Computed values

formula, system, method, remark, transition level above valence band of 4H-SiC (+1/0) [eV], transition level above valence band of 4H-SiC (0/-1) [eV]
O vacancy with added H near the interface of SiO2 on the polar faces of 4H-SiC (model 3), "0.8 Å deep in amorphous SiO2 measured from interface 1, SiO2 on the (0001) Si face of 4H-SiC", TASK, one site in one model; its depth differs with its charge; the same calculation in HSE06 missed its lab check, 1.45, 2.67